Calculated properties

| Formula | Space group | Case | Functional | Remark | Result |
|---|---|---|---|---|---|
| amorphous In-Ga-O with In:Ga = 1:1 | - | O atom (of a hydroxyl; neighbours Ga at 1.83 Å (which has 4 O), In at 2.16 Å (6 O), In at 2.26 Å (7 O); H at 1.110 Å; 1.11 Å from the defect) at interstitial H (charge +1; as a hydroxyl; nearest metals Ga at 2.4 Å, Ga at 2.5 Å, In at 2.6 Å, In at 2.6 Å and In at 2.7 Å) | r2SCAN with a full core hole | such values missed their lab check; a learned potential made the glass | defect-induced shift of the same atom's O K-edge onset 0.77 eV; change in oxygen K-edge X-ray absorption centroid energy from that of the same atom without the defect 1.08 eV |
| Zn_2 cluster on β-Si3N4(10-10) with 4.5 NH2 and 4.5 NH groups per nm² | - | lowest total energy among the structures sampled, no cluster-surface reaction | HSE06+D3(BJ)//r2SCAN+rVV10 | the same calculation in r2SCAN+rVV10 missed its lab check | energy gain per atom on clustering of isolated adatoms (positive if clustering is favourable) 0.06 eV; binding energy of one atom to the rest of the adsorbed cluster, relative to an isolated adatom (positive if bound) 0.11 eV; Eb = (E_slab + n E_atom − E_cluster/slab)/n 0.46 eV |
| homogeneous gas-phase protolytic reaction between Sn(CH3)2(NH2)2 and NH3 producing Sn(CH3)(NH2)3 and CH4 | - | - | ωB97X-D3(BJ) | - | ΔS‡ (298 K, 1 bar, singlet path, vs. separated reactants) -155.2 J/(mol K); vibrational zero-point component of Δ‡H on the singlet PES referenced to the separated reactants -4.0 kJ mol⁻¹ |
| a free-standing (101) film of 12 cation layers cut from polar orthorhombic (Pca21) HfO2 | - | polar axis c, with 1 × (OH⁻ added on the positive face and H⁺ added on the negative face) per 36 Å² cell | PBEsol on r2SCAN+rVV10 geometries | not checked against measurements; the bare film is only metastable | ΔE per surface charge pair added by H2O uptake, vs. the bare slab (negative if favorable) -3.910 eV |
| Ni deposition on an Ni(111) substrate by thermal ALD with sequential exposures to NiCl2 and then SiH4 | - | doses: 10 Pa for 2 s then 100 Pa for 10 s, with 5 s purges | a mean-field microkinetic model on optB88-vdW//rev-vdW-DF2 (worse than guessing on published processes) | this model missed its lab check; growth may be false or begin too cold, as the functionals may put it too far downhill; some by-products' volatility is assumed; unlimited, CVD-like growth from an endless supply of gas, with solid NiCl2 favoured; growth counts as unlimited only by its amount, and may be saturated | net Ni GPC at 300 °C 30 atoms/nm² |
| cubic CSi | F-43m | fully relaxed (110)[1-10] shear deformation | PBEsol | - | τ_true(γ = 21%) 22.3 GPa; τ_true(γ = 24.5%) 25.0 GPa; τ_true(γ = 28%) 27.7 GPa; τ_true(γ = 31.5%) 30.1 GPa; τ_true(γ = 35%) 31.8 GPa; τ_true(γ = 38.5%) 32.9 GPa |
| [Ni(NH2OH)(OH)(H2O)4]+ in water | - | octahedral, triplet, ligand bound by 1 amine N, protonated at O on N; ligand, in any protonation state: hydroxylamine | ωB97M-V/SMD//B3LYP-D4 with no outer waters | - | highest occupied orbital eigenvalue εH -9.508 eV; LUMO level (possibly a diffuse orbital) 0.545 eV; solvation free energy (continuum model) -347.2 kJ mol⁻¹; μ (center-of-mass origin) 8.05 D |
| amorphous In-Ga oxide (In:Ga = 3:1) | - | O atom (bonded to 3 In and 1 Ga; 3.83 Å from the defect) at interstitial H (charge +1; as a hydroxyl; nearest metals In at 2.4 Å, In at 2.6 Å, Ga at 2.8 Å, In at 2.8 Å and In at 3.0 Å) | LAK on r2SCAN geometries | such values missed their lab check; a learned potential made the glass; includes a lasting rearrangement of the glass | electric quadrupole coupling constant C_Q of the O-17 nucleus 2.86 MHz |
| reaction of [Zr(OH)4(H2O)2] with C4H7NO4 in water to give [Zr(C4H5NO4)(OH)2(H2O)2] and 2 H2O | - | ligand, in any protonation state: L-aspartate | r2SCAN-D4/SMD//B3LYP-D4 with no outer waters | not checked against measurements, and ωB97M-V/SMD's mean absolute error on binding constants is 9.3 log units | log10 equilibrium constant (25 °C) 6.8 |
| amorphous In-Zn oxide (In:Zn = 1:1) | - | Zn atom (neighbours O at 1.95, 1.98 and 2.02 Å; H at 1.62 Å; nearest metal Zn at 2.78 Å; 1.62 Å from the defect) at an O vacancy holding one H (charge -1; as H on metal; the missing O was bonded to 1 In and 2 Zn; nearest metals Zn at 1.7 Å, Zn at 1.9 Å, In at 2.1 Å, Zn at 3.3 Å and Zn at 3.5 Å) | HSE06 on r2SCAN geometries | such values missed their lab check; a learned potential made the glass; it may ionize in a larger cell; metals trap two of the electrons, and in HSE06 such forms are almost never as stable as charge +1; the sign means little, as η is near 1 | QCC C_Q for Zn-67 -15.9 MHz; asymmetry ηQ of the quadrupole coupling tensor 0.94 |
| Si4O5N2 on Si(001) | - | N atom (bonded to 3 Si at 1.72 to 1.76 Å; 3.4 Å from the defect's centre; 3.9 Å into the amorphous Si4O5N2 from the interface) at an N dangling bond (backed by two Si) with added F (charge 0; 3.7 Å into the amorphous Si4O5N2 from the interface) in a stack | PBEsol ΔSCF on HSE06 geometries | atoms' shifts narrowly missed their lab check; one small model of the interface | N 1s core-level shift relative to the same atom in the defect-free structure 0.25 eV; initial-state term of ΔEB(N 1s) relative to the same atom in the defect-free model 0.27 eV; screening part of the defect-induced N 1s core-level shift (same atom, with vs. without the defect) -0.02 eV |
| gas-phase dissociation Hf(OMe)4(PMe3) → Hf(OMe)3(PMe3) + OCH3 | - | - | ωB97M-V//ωB97X-D3(BJ) | not checked against measurements | bond dissociation energy at 0 K 5.04 eV |
| the reaction CH3N(CH2)CH2* → CH3N(CH)CH2* + H* on Al-terminated NiAl(100) | - | - | RPBE//rev-vdW-DF2 | not checked against measurements | reaction energy with each species adsorbed separately 0.03 eV |
| orthorhombic B4Nb3 | Immm | - | PBEsol + Boltzmann transport | the same calculation in r2SCAN missed its lab check | phonon-limited electron mean free path at 295 K along the a axis, calculated as ρλ divided by the phonon-limited resistivity 11.9 nm; EMFP at 295 K, ∥ b (ρλ product / phonon-limited resistivity) 11.3 nm; c-axis electron mean free path at 295 K, ρλ/ρph 11.8 nm; a-axis electron mean free path at 295 K (current-weighted average) 12.6 nm; b-axis electron mean free path at 295 K (current-weighted average) 12.2 nm; c-axis electron mean free path at 295 K (current-weighted average) 12.6 nm |
| reaction Mo(CH2CHCH2)Cp(CO)2* → Mo(cyclo[CCHCHCHCH])(CH2CHCH2)(CO)2* + H* on Mo(321) precovered with 1.8 CH2CHCH2 per nm² | - | 1.67 nm² of surface per periodic cell | harmonic transition-state theory on r2SCAN+rVV10//rev-vdW-DF2 | the same calculation in rev-vdW-DF2 missed its lab check on clean surfaces' barriers; the layer rearranges into a higher form than its reference, and a lower one may exist; an adsorbate's ring lies on the surface, and has nearly left its metal; the search may have missed a lower arrangement of the layer; may be too fast, as any rise to the separated fragments isn't counted | log10 of the forward rate coefficient in s⁻¹ at 200 °C 4.4; log10 of the forward rate coefficient in s⁻¹ at 300 °C 5.9; log10 of the forward rate coefficient in s⁻¹ at 400 °C 7.0 |
| α-cristobalite SiO2(101) with 4.9 single silanols per nm² | - | band of the O-H stretch of weakly hydrogen-bonded OH bonded to Si (the higher in wavenumber of 2 such; one mode per cell) at the reacting site after the step Zn-O-H* + HfCl4 → Zn-O-HfCl3* + HCl (earlier: ZnMe2 binds at O-H and loses Me as CH4, then H2O replaces the grafted group's Me with OH, releasing CH4), 1.6 nm² cell | PBEsol | not checked against measurements; the product may have lower forms; rough, from few k-points | IR intensity per cell summed over both in-plane directions 370 km/mol |